interstitial nitrogen impurity at the Σ5 (210)[001] symmetric tilt grain boundary of CsCl-type NiAl, most stable site, one solute atom per 0.73 nm² by r2SCAN → solute-to-nearest-Al distance for the N solute 1.87 Å, solute-to-nearest-Ni distance for the N solute 2.04 Å, Bader charge of the N solute -2.42 e, Voronoi volume V_V of solute N 9.1 Å^3